Formula & Symmetry & System & Functional & Result \\
\hline
La2Au4AgGa3 & C222 & Si substituting for Ga (4-fold site), 1 in 9 & DFT-PBEsol & electronic density of states near the Fermi level (within about 0.4 eV) 0.539 states/eV per atom \\
Sc3Ni7P4 & C2/m & Cu substituting for Ni (site 2 of 4), 1 in 14 & DFT (LDA) & electronic density of states near the Fermi level (within about 0.4 eV) 0.579 states/eV per atom \\
fcc metallic rhodium & - & Mg_Rh, 1 in 27 & DFT-PBEsol & electronic density of states near the Fermi level (within about 0.4 eV) 1.364 states/eV per atom \\
Bi3Se2Te2 & C2/m, monoclinic & - & DFT (LDA) & electronic density of states near the Fermi level (within about 0.4 eV) 0.370 states/eV per atom; modulus of rigidity (Hill average) 11.86 GPa; E_VRH 31.97 GPa; polycrystalline Poisson's ratio ν (Hill average) 0.348 \\